DFT results

zinc-blende ZnSe (F-43m), +1.5% biaxial strain in the (001) plane, other dimensions held; DFT (PBEsol); hole mass (harmonic mean over directions) 0.205 m_e; energy relative to the unstrained cell 3.939 meV/atom; mean in-plane stress, positive in tension 1.994 GPa [measured: unstrained ZnSe (zincblende, F-43m): hole mass 0.6 m_e (300 K)]